Calculated properties

[HSE06] orthorhombic BiYLa₃Sb₃ (Amm2): calculated bandgap = 0.00 eV
[HSEsol] monoclinic Al₄CuPt₂ (C2/m): atomic volume = 14.2 Å³/atom
[HSE12] tetragonal PtCo₂FeN (P4/mmm), biaxially strained by +2% in the (001) plane: calculated bandgap = 0.00 eV
[TPSS] tetragonal GaAuTeSe (P4mm): atomic volume = 22.6 Å³/atom
[MACE-MPA-0 (machine-learned potential)] monoclinic BiYNa₂Te₄ (P2/m): atomic volume = 33.0 Å³/atom
[TASK] trigonal Ag₂KRbTe₂ (P3̄m1): directional harmonic mean hole mass ⟨1/mh*⟩⁻¹ = 0.233 m0
[WC] hexagonal PtSrO₃ (P6₃/mmc): electron band mass = 0.86 m0
[PET-OMat-S (machine-learned potential)] MnFe2Ge3 (Cmmm) (remark: without LO-TO splitting): highest optical phonon frequency at Γ = 304 1/cm
[optB88-vdW+SOC] tetragonal Au₂PtSc₃ (P4/mmm), using the Sc₃PtNi₂ cell parameters (remark: doubtful): D(E) averaged from about 0.2 eV below to about 0.2 eV above EF = 0.716 states/eV per atom
[PBEsol] monoclinic SnAl₂ZnN₄ (Cm): atomic volume = 11.8 Å³/atom
[LDA] tetragonal Cd₂Pt₃Fe (P4/mmm) (remark: doubtful: it includes the strain energy of another functional's geometry): formation energy per atom = -0.22 eV per atom
[RPA@PBEsol] Os2CoGe (F-43m) (remark: doubtful: it includes the strain energy of another functional's geometry): formation energy per atom = 0.47 eV per atom
[evGW0@r²SCAN] monoclinic Zn₄BeMgS₆ (Cm), +2% uniaxial deformation along [100]: calculated lowest direct band-gap energy E_dir = 4.359 eV
[rMS-RPBEl] tetragonal PdHf₂As₄ (P4̄m2), under +2.25% shear between [110] and [001]: calculated bandgap = 0.00 eV
[PBEsol] orthorhombic Ni₂PdPtCr₄ (Cmmm), under 10 GPa: D(E) averaged from about 0.2 eV below to about 0.2 eV above EF = 1.145 states/eV per atom, Hill shear modulus = 136.5 GPa, Hill Young's modulus EH = 355.5 GPa, Poisson's ratio (Voigt–Reuss–Hill average) = 0.302, longitudinal acoustic velocity (polycrystalline average) = 6.530 km/s, isotropic aggregate VS = 3.476 km/s
[MACE-MPA-0 (machine-learned potential)] tetragonal TiPtGeSi (P4mm): formation energy per atom = -0.52 eV per atom
[HSE06] orthorhombic Fe₅Co₃ (Pmm2): net magnetization = 2.63 μB per atom
[r²SCAN+D3(BJ)] triclinic C₃H₆N₈ (P1̄), under 2 GPa: min. optical phonon freq. at Γ (imag. as negative) = 62.83 1/cm
[PBEsol] monoclinic Ni₄Pt₃Co₂Mn₃ (P2/m), under +1.12% shear between [100] and [010]: average distance from each atom to its closest neighbor = 2.542 Å, shortest center-to-vertex distance in the Pt coordination polyhedron = 2.548 Å, longest Pt–neighbour distance in the first coordination sphere = 2.663 Å
[HSE06] hexagonal CuKH₃ (P6₃/mmc) (remark: without LO-TO splitting): highest optical phonon frequency at Γ = 1364 1/cm
[PBEsol] tetragonal La₂SrTe₂F₄ (I4/mmm): electron band mass = 0.44 m0
[r2SCAN] monoclinic RuRbS₂ (C2/c), under 1.5 GPa: atomic volume = 24.7 Å³/atom
[PET-OMat-S (machine-learned potential)] tetragonal RuIrMnTi (P4₂/mmc): min. optical phonon freq. at Γ (imag. as negative) = 104.1 1/cm
[r2SCAN] Na2ZnBr4 (Cmmm), +2% biaxial strain in the (001) plane, other dimensions held: calculated lowest direct band-gap energy E_dir = 3.817 eV